Simulation summary

With ωB97X-D3(BJ), we obtain for gaseous FeCp (name: (cyclopentadienyl)iron) (remark: a ground state's spin is unsure) a zero-point energy EZP of 2.271 eV.
With ωB97X-D3(BJ), we obtain for gaseous GaF(OH)2⁻ (doublet, anion of: fluorodihydroxogallium) a zero-point energy EZP of 0.745 eV, a lowest harmonic wavenumber ν̃_min of 140 cm-1 and a highest vibrational frequency in the harmonic approximation of 3881 cm-1.
With ωB97X-D3(BJ), we obtain for gaseous CdF (name: cadmium monofluoride) a zero-point energy EZP of 0.032 eV and a harmonic frequency ωe of 512 cm-1.
Calculations on gaseous TiF2Cl2⁺ (doublet, cation of: dichlorodifluorotitanium) with ωB97X-D3(BJ) yield a zero-point energy EZP of 0.205 eV, a lowest harmonic wavenumber ν̃_min of 114 cm-1 and a highest vibrational frequency in the harmonic approximation of 896 cm-1.
With ωB97X-D3(BJ), we obtain for gaseous LaCl3(NHMe2)⁻ (doublet, anion of: trichloro(dimethylamine)lanthanum) a zero-point energy EZP of 2.652 eV.
With ωB97X-D3(BJ), we obtain for gaseous PH(tBu)⁻ (singlet, anion of: (tert-butyl)hydridophosphorus) a zero-point energy EZP of 3.508 eV.
With ωB97X-D3(BJ), we obtain for gaseous Ta(NtBu)(OH)2⁺ (singlet, cation of: (tert-butylimido)dihydroxotantalum) a zero-point energy EZP of 4.203 eV.
With ωB97X-D3(BJ), we obtain for gaseous CCl2Br⁻ (singlet, anion of: bromodichloromethyl radical) a zero-point energy EZP of 0.144 eV.
Calculations on gaseous Te(NH2)⁻ (singlet, anion of: amidotellurium) with ωB97X-D3(BJ) yield a zero-point energy EZP of 0.677 eV.
Calculations on gaseous CF3CH=CHCF3⁻ (doublet, anion of: (E)-1,1,1,4,4,4-hexafluoro-2-butene) with ωB97X-D3(BJ) yield a zero-point energy EZP of 1.573 eV.
Calculations on gaseous SiCl4⁺ (doublet, cation of: silicon tetrachloride) with ωB97X-D3(BJ) yield a zero-point energy EZP of 0.196 eV, a lowest harmonic wavenumber ν̃_min of 121 cm-1 and a highest vibrational frequency in the harmonic approximation of 738 cm-1.
With ωB97X-D3(BJ), we obtain for gaseous BH(CO)⁺ (doublet, cation of: carbonylhydridoboron) a zero-point energy EZP of 0.454 eV, a lowest harmonic wavenumber ν̃_min of 131 cm-1 and a highest vibrational frequency in the harmonic approximation of 2874 cm-1.
With ωB97X-D3(BJ), we obtain for gaseous SiH3I (name: iodosilane) a zero-point energy EZP of 0.700 eV, a lowest harmonic wavenumber ν̃_min of 385 cm-1 and a highest vibrational frequency in the harmonic approximation of 2287 cm-1.
With ωB97X-D3(BJ), we obtain for gaseous Si(CH2SiMe3)F3⁺ (doublet, cation of: trifluoro(trimethylsilylmethyl)silane) a zero-point energy EZP of 3.968 eV.
With ωB97X-D3(BJ), we obtain for gaseous ZrMeF2⁻ (singlet, anion of: difluoro(methyl)zirconium) a zero-point energy EZP of 0.985 eV, a lowest harmonic wavenumber ν̃_min of 66 cm-1 and a highest vibrational frequency in the harmonic approximation of 3089 cm-1.
With ωB97X-D3(BJ), we obtain for gaseous SiH⁻ (triplet, anion of: silylidyne radical) a zero-point energy EZP of 0.116 eV and a harmonic frequency ωe of 1879 cm-1.
With ωB97X-D3(BJ), we obtain for gaseous RuCl3(OH) (name: trichloro(hydroxo)ruthenium) a zero-point energy EZP of 0.503 eV, a lowest harmonic wavenumber ν̃_min of 104 cm-1 and a highest vibrational frequency in the harmonic approximation of 3707 cm-1.
Calculations on gaseous TiF4(NMe3)⁺ (doublet, in loosely held pieces, cation of: tetrafluoro(trimethylamine)titanium) with ωB97X-D3(BJ) yield a zero-point energy EZP of 3.541 eV.
Calculations on gaseous MoO2Cl2(OMe2)⁻ (doublet, in loosely held pieces, anion of: dichloro(dimethyl ether)dioxomolybdenum) with ωB97X-D3(BJ) yield a zero-point energy EZP of 2.437 eV.
With ωB97X-D3(BJ), we obtain for gaseous Ir(NO) (name: nitrosyliridium) a zero-point energy EZP of 0.212 eV.
With ωB97X-D3(BJ), we obtain for gaseous GeH2Et2⁺ (doublet, cation of: diethylgermane) a zero-point energy EZP of 3.933 eV.
Calculations on gaseous V(NEtMe) (name: (ethylmethylamido)vanadium) with ωB97X-D3(BJ) yield a zero-point energy EZP of 2.994 eV.
With ωB97X-D3(BJ), we obtain for gaseous TaF5(OMe2)⁻ (doublet, anion of: (dimethyl ether)pentafluorotantalum) a zero-point energy EZP of 2.495 eV.
With ωB97X-D3(BJ), we obtain for gaseous SiH(NHtBu)2⁻ (singlet, anion of: bis(tert-butylamido)hydridosilicon) a zero-point energy EZP of 7.752 eV.
With ωB97X-D3(BJ), we obtain for gaseous SiMe3I⁻ (doublet, in loosely held pieces, anion of: iodotrimethylsilane) (remark: the ion is at best metastable) a zero-point energy EZP of 3.013 eV.
Calculations on gaseous SnH2F2⁻ (doublet, anion of: difluorodihydridotin) with ωB97X-D3(BJ) yield a zero-point energy EZP of 0.419 eV, a lowest harmonic wavenumber ν̃_min of 123 cm-1 and a highest vibrational frequency in the harmonic approximation of 1808 cm-1.
With ωB97X-D3(BJ), we obtain for gaseous BBr3(py)⁻ (doublet, anion of: tribromo(pyridine)boron) a zero-point energy EZP of 2.591 eV.
Calculations on gaseous Ge(OEt) (name: ethoxogermanium) with ωB97X-D3(BJ) yield a zero-point energy EZP of 1.912 eV.
Calculations on gaseous GaF3(C2H4)⁻ (doublet, rearranged, anion of: (ethylene)trifluorogallium) with ωB97X-D3(BJ) yield a zero-point energy EZP of 1.540 eV.
Calculations on gaseous ZrF3Cl (name: chlorotrifluorozirconium) with ωB97X-D3(BJ) yield a zero-point energy EZP of 0.202 eV, a lowest harmonic wavenumber ν̃_min of 129 cm-1 and a highest vibrational frequency in the harmonic approximation of 686 cm-1.
Calculations on gaseous Ga(MeCp)⁺ (doublet, cation of: (methylcyclopentadienyl)gallium) with ωB97X-D3(BJ) yield a zero-point energy EZP of 2.984 eV.
Calculations on gaseous Al(vinyl)Cl (name: chloro(vinyl)aluminium) with ωB97X-D3(BJ) yield a zero-point energy EZP of 1.183 eV, a lowest harmonic wavenumber ν̃_min of 99 cm-1 and a highest vibrational frequency in the harmonic approximation of 3211 cm-1.